cubic BN (F-43m) doped with S on 3.12% of the N sites (2.7×10²¹ cm⁻³), periodic array of neutral dopants, at the undoped r2SCAN lattice, no spin-orbit coupling by LAK on r2SCAN geometries (remark: not checked against measurements) → doping-induced shift of the lowest level of the split conduction band edge -0.343 eV, spectral weight (split conduction band edge, lowest level) 33 %, ΔE of the second-lowest split CBM level (doped minus undoped) -0.258 eV, spectral weight of the second-lowest level of the split conduction band edge 66 %
β-phase Si3N4(0001) at coverages of 6.0 NH2 nm⁻² and 6.0 NH nm⁻², reaction N-GaMe2* + NH3 + NH3 → N-GaMe(NH2)* + CH4 + NH3 (co-reactant's ligand exchange; following N-H* + GaMe3 → N-GaMe2* + CH4; the grafted Ga is bonded to one N and one NH2 of the surface), 1.50 nm² cell by HSE06-D3(BJ)//r2SCAN+rVV10 (remark: not checked against measurements; other bonds change too) → reaction energy from separated reactants to separated products -0.46 eV, joint desorption energy of the two gaseous products 0.43 eV